{"compound": "fergusonite yttrium tantalate", "space_group": "C2/c", "system": "Co atom occupying a Ta lattice site", "method": "r2SCAN with HSE06 band edges", "number of singly occupied orbitals in the +2 charge state": 4}
{"compound": "Ca₃VN₃", "space_group": "Cmcm", "system": "vanadium-site vacancy", "method": "r2SCAN with HSE06 band edges", "number of singly occupied orbitals in the +1 charge state": 2}